Calculated properties

Si(110) with H termination away from the reaction site, reaction F* + H* → HF(g) (recombinative desorption) at two top atoms that face each other across a trough (Si-F and Si-H), 1.25 nm² cell / HSE06-D3(BJ)//r²SCAN+rVV10 with a ωB97M-V cluster correction (remark: not checked against measurements) / reaction energy, final state = products on the surface before desorption: 3.30 eV
the reaction Ti(C6H6)2(NH3)* → Ti(C6H6)2* + NH3* on N/Ti-terminated TiN(100) / rev-vdW-DF2 (remark: this method puts whole depositions too far uphill) / ΔrE for separately adsorbed species: -0.83 eV
reaction C2* → 2 C* on Al/Co-terminated CoAl(110) precovered with 6.6 AlCl per nm², 0.91 nm² cell / RPBE//rev-vdW-DF2 (remark: not checked against measurements) / ΔrE for separately adsorbed species: 0.08 eV
the reaction PF3* → PF2* + F* on Al-terminated NiAl(100) / r²SCAN+rVV10//rev-vdW-DF2 (remark: not checked against measurements; an adsorbate has partly split) / ΔrE for separately adsorbed species: -1.79 eV
Ge(111):H with one H per top Ge, etch step (*Ge)2GeCl2 + Cl(g) → (*Ge)GeCl3 + *Ge• (Cl• breaking the Ge-Ge back bond; once the site has reacted with 1 HCl), 1.25 nm² cell / RPBE//r²SCAN+rVV10 (remark: not checked against measurements; its electronic state is in doubt; without the halogen atom's spin-orbit coupling) / product energy with respect to the separated reactants: -1.68 eV
porous organosilicate glass (SiCOH) with two methyl groups to three Si (modelled as Si27C18O45H54), reaction Si-CH3 + CH3OH → Si-OCH3 + CH4 of one molecule with one Si-CH3 bond, at one 1.84 Å bond picked for a low transition state, with the attacked Si bonded to 3 O and 1 C, and the leaving C to 3 H and 1 Si at angles of 110°, 111° and 111° to the bond / r²SCAN on r²SCAN+rVV10 geometries (remark: the same calculation in r2SCAN+rVV10 missed its lab check on reaction energies; the glass is a bond-switching model) / E_products − E_reactants (free molecule and empty glass as reactants, byproduct removed to the gas phase): -1.22 eV
reaction Cu(P(CH3)3)(Cp)* → Cu(cyclo[CCHCHCHCH])(P(CH3)3)* + H* on Al/Cu-terminated η2-CuAl(001) (axes b < c < a) / rev-vdW-DF2 (remark: this method puts whole depositions too far uphill) / ΔrE for separately adsorbed species: -0.45 eV
InN (10-10) surface, otherwise clean, reaction NH2* + H* → NH* + H2(g) (elimination from an adsorbed fragment; the group's H leaves with the other site's H, and its N atom bonds to that site) at two bonded surface atoms (In-NH2 and N-H), 1.61 nm² cell / r²SCAN+rVV10 (remark: not checked against measurements; the surface rearranged as it relaxed) / reaction energy including product desorption: 3.93 eV / reaction energy, final state = products on the surface before desorption: 3.82 eV / energy needed to release the adsorbed product into the gas phase: 0.11 eV
the reaction TiF4* + SiH3* → TiF3* + SiH3F* on Si/Ti-terminated C54-TiSi2(131) (axes a < b < c) / optB88-vdW//rev-vdW-DF2 (remark: this method puts whole depositions too far uphill) / ΔrE for separately adsorbed species: 0.16 eV
reaction HfH(cyclo[CCHCHCHCH])(NH)Cl* → Hf(cyclo[CCHCHCHCH])(NH)Cl* + H* on Hf/N-terminated HfN(100) / r²SCAN+rVV10//rev-vdW-DF2 (remark: this method puts whole depositions too far uphill) / ΔrE for separately adsorbed species: 0.30 eV
decomposition of HCHO* into CH2* and O* over Ru(0001) with MeCp preadsorbed at 1.9 × 10¹⁴ cm⁻², 1.59 nm² cell / optB88-vdW//rev-vdW-DF2 (remark: not checked against measurements) / ΔrE for separately adsorbed species: -0.99 eV
the reaction CH3CH2OH* → CH2CH2OH* + H* on Rh(111) precovered with 9.9 F per nm², 1.01 nm² cell / rev-vdW-DF2 (remark: not checked against measurements) / ΔrE for separately adsorbed species: 0.53 eV
Al(CH3)3* → Al(CH3)2* + CH3* on the Al/Rh-terminated RhAl(110) surface with 15.8 preadsorbed Al atoms/nm², 1.01 nm² cell / rev-vdW-DF2 (remark: this method puts whole depositions too far uphill; the surface itself rearranges) / ΔrE for separately adsorbed species: -0.16 eV
surface step CH2CHCH2* + O* → CH2CCH2* + OH* on the (111) face of platinum / optB88-vdW//rev-vdW-DF2 (remark: not checked against measurements) / ΔrE for separately adsorbed species: 0.28 eV
non-crystalline sp² BN, reaction B-N + HCl → B-Cl + H-N of one molecule with one B-N bond, mean over 3 typical bonds / r²SCAN on r²SCAN+rVV10 geometries (remark: the same calculation in r2SCAN+rVV10 missed its lab check on reaction energies; the glass is a bond-switching model; many such bonds gave no path) / reaction energy relative to the gas-phase molecule and the pristine glass (negative = exothermic): 0.70 eV
the reaction SiCl* + H* → HCl* + Si* on Ni-terminated δ-Ni2Si(100) (axes b < a < c) precovered with 15.3 Si per nm², 1.05 nm² cell / RPBE//rev-vdW-DF2 (remark: not checked against measurements; the surface itself rearranges) / ΔrE for separately adsorbed species: 1.17 eV
the reaction Ta((CH3)3CN)(N(CH3)2)2(NH)* → Ta((CH3)3CN)(N(CH3)2)(NH)* + N(CH3)2* on N-terminated ε-TaN(10-11) / optB88-vdW//rev-vdW-DF2 (remark: this method puts whole depositions too far uphill) / ΔrE for separately adsorbed species: -1.32 eV
SiH3CH3* → SiH2CH3* + H*, Ni/Si-terminated NiSi(111), 1.3 iPr-amd nm⁻² precoverage, 1.54 nm² cell, iPr-amd: N,N'-diisopropylacetamidinate / optB88-vdW//rev-vdW-DF2 (remark: not checked against measurements; an adsorbed state may be short-lived) / ΔrE for separately adsorbed species: -0.89 eV
bond-breaking step that turns adsorbed CHNH into adsorbed CNH plus hydrogen adatom on Si/Ti-terminated Ti5Si3(0001) / RPBE//rev-vdW-DF2 (remark: not checked against measurements; the program warned about an electronic state; an adsorbed atom has sunk below the surface) / ΔrE for separately adsorbed species: -0.40 eV
non-crystalline HfSiO4, reaction Hf-O + CH3OH → Hf-OCH3 + H-O of one molecule with one Hf-O bond, lowest found in a search over such bonds / r²SCAN+rVV10 (remark: this method missed its lab check on reaction energies; a learned potential made the glass; the search is unsure in glasses with a metal; the attacked bond doesn't fully break) / reaction energy relative to the gas-phase molecule and the pristine glass (negative = exothermic): -1.50 eV
dissociation of adsorbed Si3H8 into SiH3SiH2SiH2* and H* on Si-terminated WSi2(112) (tetragonal phase) bearing 4.8 CH3 per nm², 1.24 nm² cell / r²SCAN+rVV10//rev-vdW-DF2 (remark: not checked against measurements) / ΔrE for separately adsorbed species: -0.10 eV
the reaction C2H2* → CHC* + H* on Si-terminated HfSi(210) (axes b < c < a) / optB88-vdW//rev-vdW-DF2 (remark: not checked against measurements) / ΔrE for separately adsorbed species: 0.54 eV
ZrF4 (β polymorph), (-111) surface, ligand transfer F* + In(CH3)3 → CH3* + InF(CH3)2, which hands CH3 to a top Zr atom (originally bonded to 6 F), 1.80 nm² cell / HSE06-D3(BJ)//r²SCAN+rVV10 (remark: not checked against measurements) / net reaction energy including product desorption, relative to the separated reactants: 1.16 eV / reaction energy to the adsorbed products, referenced to the separated reactants, excluding desorption: -0.90 eV / energy of the desorbed gaseous product relative to its adsorbed state: 2.06 eV
amorphous GeS2, reaction S-S + NH3 → S-NH2 + H-S of one molecule with one S-S bond, mean over 3 typical bonds / PBE0-D3(BJ) on r²SCAN+rVV10 geometries (remark: the same calculation in r2SCAN+rVV10 missed its lab check on reaction energies; a learned potential made the glass; many such bonds gave no path; at some sites it includes a lasting rearrangement of the glass) / reaction energy relative to the gas-phase molecule and the pristine glass (negative = exothermic): 0.34 eV
SiH4(a) → SiH3(a) + H(a) on the Mo(321) surface with a preadsorbed fluorine density of 10.8 atoms/nm², 1.11 nm² cell / RPBE//rev-vdW-DF2 (remark: not checked against measurements; the layer rearranges into a higher form than its reference, and a lower one may exist; an adsorbed state may be short-lived; it may split as it lands) / ΔrE for separately adsorbed species: -0.24 eV
N2O* → N2* + O* on EtCp-precovered Ir(111) (1.9 EtCp/nm²), 1.61 nm² cell / r²SCAN+rVV10//rev-vdW-DF2 (remark: not checked against measurements) / ΔrE for separately adsorbed species: -2.11 eV
hydroxylated m-HfO2(001) with 7.6 bridging OH per nm², reaction O-H* + (O)2Zr(NMe2)2* → (O)3Zr(NMe2)* + HNMe2 (later ligand exchange; following O-H* + Zr(NMe2)4 → O-Zr(NMe2)3* + HNMe2 and then O-H* + O-Zr(NMe2)3* → (O)2Zr(NMe2)2* + HNMe2; the grafted Zr is bonded to three O of the surface), 1.06 nm² cell / r²SCAN+rVV10 (remark: not checked against measurements; may be largely strain) / energy of the separated products relative to the initial state: 0.87 eV / reaction energy excluding product desorption: -0.33 eV / energy change on desorption of the product molecule (adsorbed → gas): 1.20 eV
reaction Si(CH3)2(OC(CF3)(CHC(CF3)(O)))* → hfac* + Si(CH3)2* on Cu(111), hfac: hexafluoroacetylacetonate / RPBE//rev-vdW-DF2 (remark: not checked against measurements) / ΔrE for separately adsorbed species: -0.22 eV
reaction Al(N(CH3)2)(CH3)2* → Al(N(CH3)2)(CH3)* + CH3* on Al-terminated D023-ZrAl3(110) / r²SCAN+rVV10//rev-vdW-DF2 (remark: this method puts whole depositions too far uphill) / ΔrE for separately adsorbed species: 0.02 eV
reaction cyclo[C(CH2)CCHCHCH]* → cyclo[CCCHCHCH]* + CH2* on Si-terminated ZrSi2(021) (axes c < a < b) / optB88-vdW//rev-vdW-DF2 (remark: not checked against measurements) / ΔrE for separately adsorbed species: 0.17 eV
fluorinated α-Al2O3 (0001) surface with an F coverage of 15.3 nm⁻², ligand transfer F* + SiH2Cl2 → Cl* + SiH2FCl, which hands Cl to a top Al atom (originally bonded to 3 O and 3 F), 1.37 nm² cell / r²SCAN+rVV10 (remark: not checked against measurements; a surface atom is also pulled from its site; the product has a lower form) / net reaction energy including product desorption, relative to the separated reactants: 2.41 eV / energy of the desorbed gaseous product relative to its adsorbed state: 0.59 eV
PSG with a 1:8 P:Si atomic ratio (modeled as Si32P4O74), reaction Si-O + CH3OH → Si-OCH3 + H-O of one molecule with one Si-O bond, at one 1.61 Å bond picked as typical, with the attacked Si bonded to 4 O, and the leaving O to 2 Si at an angle of 132° to the bond / r²SCAN+rVV10 (remark: this method missed its lab check on reaction energies; the glass is a bond-switching model) / reaction energy relative to the gas-phase molecule and the pristine glass (negative = exothermic): 0.64 eV